Simulation summary

| Compound | System | Functional | Remark | Initial-state contribution to the In 1s binding energy shift from the average over In atoms in the defect-free film [eV] | Initial-state In 1s core-level binding energy shift relative to the same atom in the defect-free structure [eV] |
|---|---|---|---|---|---|
| InGaZnO4 (amorphous, low density, 4.75 g/cm³) | In atom (bonded to 6 O; 2.03 Å from the defect) at an O vacancy (charge +2; the missing O was bonded to 3 In and 1 Ga; nearest metals In at 2.0 Å, Ga at 2.2 Å, In at 2.4 Å, In at 2.8 Å and Zn at 3.5 Å) | r2SCAN | not checked against measurements; a learned potential made the glass; without the cell's charged background, about 0.2 eV higher per unit of positive charge; with the core hole its sign may differ | -0.20 | 0.05 |